{"formula": "Sr4Rh2ZrO9", "sg": "P321", "xc": "DFT-r2SCAN", "E_form [eV per atom]": -2.6}
{"formula": "C5H13Cl3N2Zn", "sg": "P21", "xc": "r2SCAN+rVV10", "energy offset between the first and second valence bands [eV]": 0.00}
{"formula": "Sr2Sn2Bi", "sg": "Cmmm", "xc": "r2SCAN+rVV10", "real part of the dielectric function at 633 nm": 9.8, "imaginary dielectric function ε_2(633 nm)": 16}
{"formula": "Ra3CoO5", "sg": "I4/mcm", "xc": "r2SCAN+U", "E_form [eV per atom]": -2.3}
{"formula": "Li3CeBr6", "sg": "C2", "xc": "r2SCAN+U", "magnetic polarization J [T]": 0.042}
{"formula": "PrMgRh", "sg": "Pnma", "xc": "DFT-r2SCAN", "unscreened Drude plasma energy [eV]": 3.54, "minimum unscreened ħω_p over polarizations [eV]": 2.97, "lowest plasmon frequency [eV]": 12.01, "solar absorptance at zero transmittance [%]": 40, "daylight transmission at 10 nm thickness [%]": 20, "bandwidth of hyperbolic dispersion [eV]": 0.00}
{"formula": "ScPd2In4", "sg": "P4/mmm", "xc": "DFT-r2SCAN", "E_form [eV per atom]": -0.6}
{"formula": "Mg2Zr3TaN6", "sg": "C2/m", "xc": "DFT-r2SCAN", "wavelength of the dip in R(λ) [nm]": 470, "reflectance at the local minimum of the reflection spectrum [%]": 11}